Computed values

Calculations on rhombohedral Ca4Ga2Mg (space group R-3m) with r2SCAN yield an elastic modulus c11 of 52.1 GPa, an elastic modulus c12 of 32.0 GPa, an elastic modulus c13 of 12.1 GPa, an elastic modulus c33 of 65.5 GPa, an elastic modulus c44 of 20.1 GPa and an elastic modulus c14 of -7.7 GPa.